| compound | symmetry | system | functional | result |
|---|---|---|---|---|
| La3IrNi2Pb3 | P-62m | -0.75% biaxial strain in the (0001) plane | DFT (r2SCAN) | unit-cell parameter a 7.560 Å; lattice parameter c 4.251 Å; density 10.64 g/cm³; mean nearest-neighbour distance 2.932 Å; d_min(Ir–first shell) 2.889 Å; maximum first-shell Ir–neighbour separation r_max 3.093 Å |
| ZrTa2SiC4 | P3m1 | - | DFT (r2SCAN) | unit-cell parameter a 3.360 Å; lattice parameter c 11.16 Å; density 8.053 g/cm³; mean nearest-neighbour distance 2.013 Å |